First-principles data

We ran LAK with a full core hole on r²SCAN geometries on an O atom (neighbours Ga at 1.85 Å (which has 4 O), Ga at 1.86 Å (5 O), Zn at 2.01 Å (5 O)) in amorphous GaZnO_x (Ga/Zn = 5/1) (quenched sample #1, defects: none, rearranged to lower energy, broadening: 1 eV, energy calibration: measured ZnO peak) (remark: not checked against measurements; a learned potential made the glass) and found that its cross section at the 1st of 3 maxima in the O K-edge NEXAFS spectrum is 1.17 Mb, its O K-edge XAS peak cross-section (peak 2 of 3) is 1.04 Mb and its O K-edge XANES intensity at the top of peak 3 of 3 (as a cross section) is 0.38 Mb.
When atomic H adsorbate on Si-terminated CoSi2(111) with a preadsorbed H density of 10.8 per nm² (surface cell area 1.12 nm²) is calculated with rev-vdW-DF2, the nearest-neighbour H_ads–Si_surf distance is 1.50 Å.
When an unsupported nanowire of diameter 0.78 nm with its axis along [001], made of TiSi2 (titanium disilicide) (Cmcm) (periodic Ti4Si8 cell of 12 atoms, current parallel to the wire, at 300 K) is calculated with RPBE on rescaled r²SCAN geometries (remark: not checked against measurements), the conductance in the ballistic limit is 3.09 G₀, the ballistic Landauer conductance per cross-sectional area G/A is 0.491 ×10¹⁵ S/m², the Sharvin conductance per unit area relative to the bulk value is 1.34, the conductivity ratio σ/σ_bulk assuming equal, constant relaxation times is 0.869 and the majority-spin fraction of the ballistic conductance is 70 %.
When Zr on C's site in C (Fd-3m) (charge +1, spin 1/2, about Cs symmetry, nucleus: C with 4 C at 1.51 to 1.55 Å, 2.25 Å from the atom with the most spin, mean of 2 alike) is calculated with r²SCAN on HSE06 geometries, the spin-up minus spin-down electron count in the atom's Voronoi cell is 0.014 electrons.
When Zn/Mo co-doped tetragonal ZrO2 (P42/nmc) with 6.25% Zn and 6.25% Mo on the cation sites (zero pressure, one Zr28Zn2Mo2O64 SQS) is calculated with HSE06 hybrid DFT (remark: the same calculation in r2SCAN+rVV10 missed its lab check; the tetragonal cell is distorted, and is tetragonal only on average; the cell is held, and may deform if free), the direction-averaged clamped-strain static permittivity is 36.4, the minimum principal value of the static relative permittivity tensor at fixed strain is 21.1, the middle eigenvalue of the static dielectric tensor at fixed strain is 39.6 and the highest principal static relative permittivity at constant strain is 48.5.
When a vacant O site near the amorphous SiO2/monolayer MoS2 interface (a-SiO2 side, 6.5 Å from interface 2, site with 2 Si nearest neighbors) is calculated with TASK (remark: one site in one model; a metastable level in HSE06; a nearby site is lower; a lower state of another sort isn't counted; includes a wider rearrangement of the stack; not converged with the cell's size; the same calculation in HSE06 missed its lab check), the (+2/+1) charge transition level above the VBM of monolayer MoS2 is 0.18 eV.
We ran LAK on r²SCAN geometries on an O atom (bonded to 1 In, 1 Ga and 2 Zn; to 1 In, 1 Ga and 1 Zn without the defect; 2.77 Å from the defect) at an O vacancy with one H 2.1 Å away (charge -1; as H on metal; the missing O was bonded to 2 Ga and 1 Zn; the metals nearest to the vacant site are Ga at 1.4 Å, Ga at 1.4 Å, Zn at 2.1 Å, In at 3.1 Å and Zn at 3.1 Å) in amorphous multicomponent oxide with In, Ga and Zn cations in a mole ratio of 1:1:2 (remark: such values missed their lab check; a learned potential made the glass; metals trap two of the electrons, and in HSE06 such forms are almost never as stable as charge +1) and found that its ¹⁷O quadrupolar coupling constant C_Q is 2.34 MHz.
When Mn substituting for Y in cubic yttrium(III) oxide (Y site in a shell of 6 O, mean radius 2.28 Å, charge states 0 and -1 with net moments of 4 μB and 5 μB respectively) is calculated with HISS (remark: such barriers missed their lab check, and real ones can be far lower), the classical barrier for electron capture at charge state 0 (configuration-coordinate diagram) is 0.24 eV and the Marcus activation energy for electron capture by the defect in charge state 0 is 0.27 eV.
When interstitial C (C(i)) diffusion in ZrB2 (zirconium diboride) (P6/mmm) (via a kick-out step in which C replaces a lattice B atom) is calculated with PBEsol on rescaled r²SCAN geometries (remark: not checked against measurements), the migration energy for three-dimensional diffusion excluding zero-point energy is 2.26 eV and the ZPE-corrected 3D migration barrier (ZPE from r2SCAN) is 2.21 eV.
We ran r²SCAN+rVV10//rev-vdW-DF2 on the reaction Al(C2H5)3* → Al(C2H5)2* + C2H5* on Al-terminated RuAl(100) precovered with 1.9 dmbd per nm² (1.61 nm² cell, dmbd: 2,3-dimethylbutadiene) (remark: the same calculation in rev-vdW-DF2 missed its lab check on clean surfaces' barriers; the layer rearranges into a higher form than its reference, and a lower one may exist; the clean surface's cell may differ in width) and found that its change in transition-state energy from the clean surface, with both energies relative to the gas is 1.45 eV.
When the band of the antisymmetric Al-N stretch of NH bonded to three Al (one mode per cell) at the reacting site after the step N-H* + HfCl4 → N-HfCl3* + HCl on AlN(10-10) passivated with one NH2 group on every outermost Al and one H atom on every outermost N (cell area 0.9 nm²) is calculated with DFT (PBEsol) (remark: the product may have lower forms; less sure, as it couples to atoms that were held), the harmonic normal-mode frequency is 687 cm-1.
We ran PBEsol on HSE06 geometries on the Si(Hf)-N(i) associate in monoclinic hafnium oxide (charge +2, spin 1/2, about C1 symmetry, nucleus: Hf with 7 O at 2.01 to 2.31 Å, 3.18 Å from the atom with the most spin) and found that its spin-up minus spin-down electron count in the atom's Voronoi cell is 0.015 electrons.